DFT results

DFT-r2SCAN run on Cu6MoO8 (Pm-3, #200) finished: density of states within about 0.4 eV of the Fermi energy = 0.396 states/eV per atom, degree of spin polarisation around E_F = 7.88 %, largest on-site spin moment = 1.405 Bohr magnetons
DFT-PBEsol run on Nb5C2 (C2/c, #15) finished: density of states within about 0.4 eV of the Fermi energy = 0.641 states/eV per atom, Hill shear modulus = 76.62 GPa, Young's modulus (Voigt–Reuss–Hill average) = 206.5 GPa, ν_VRH = 0.347, speed of sound (longitudinal, polycrystalline) = 6.392 km/s, polycrystalline shear wave velocity = 3.091 km/s
DFT (LDA) run on Yb2GdIn3 (P-3m1, #164) finished: density of states within about 0.4 eV of the Fermi energy = 3.927 states/eV per atom, degree of spin polarisation around E_F = -16.84 %, largest on-site spin moment = 6.941 Bohr magnetons
AM05 run on Hf3Ni2Si2Ge2 (Cm, #8) finished: density of states within about 0.4 eV of the Fermi energy = 0.392 states/eV per atom
DFT-r2SCAN run on Pd5AuSb (P4/mmm) finished: density of states within about 0.4 eV of the Fermi energy = 0.505 states/eV per atom
DFT-r2SCAN run on La3Rh2C2N3 (I4/mmm, #139) finished: density of states within about 0.4 eV of the Fermi energy = 0.264 states/eV per atom
vdW-DF-C09 run on TaMo2ReSe8 (Pmm2, #25) finished: density of states within about 0.4 eV of the Fermi energy = 0.431 states/eV per atom, largest on-site spin moment = 0.000 Bohr magnetons
DFT-r2SCAN run on ScAu2Zn (Fm-3m), Nb substituting for Sc, 12.5% Nb finished: density of states within about 0.4 eV of the Fermi energy = 0.450 states/eV per atom
DFT-r2SCAN run on Sr3Ta2O7 (I4/mmm, #139) finished: density of states within about 0.4 eV of the Fermi energy = 0.217 states/eV per atom
DFT-r2SCAN run on Li2Ta3N5 (C2/m, #12) finished: density of states within about 0.4 eV of the Fermi energy = 0.166 states/eV per atom
DFT (LDA) run on tungsten hemicarbide (P-31m, #162), point defect Cd_W, 1 in 18 finished: density of states within about 0.4 eV of the Fermi energy = 0.490 states/eV per atom
optB88-vdW run on Zr3PdCu2Al3 (P31m, #157), point defect Cu_Al (q = 0), 27-atom cell finished: density of states within about 0.4 eV of the Fermi energy = 0.688 states/eV per atom
WC run on RuPt2Ni2Al5 (P4mm) finished: density of states within about 0.4 eV of the Fermi energy = 0.390 states/eV per atom
SG4 run on Ti2TlC MAX phase finished: density of states within about 0.4 eV of the Fermi energy = 0.365 states/eV per atom
PBEsol+U run on rock-salt zirconium(IV) carbide, point defect Ir_Zr, 1 in 16 finished: density of states within about 0.4 eV of the Fermi energy = 0.283 states/eV per atom
r2SCAN+D3(BJ)+SOC run on La2IrGe3 (P6/mmm), Pd substituting for Ir, 1 in 4 finished: density of states within about 0.4 eV of the Fermi energy = 0.402 states/eV per atom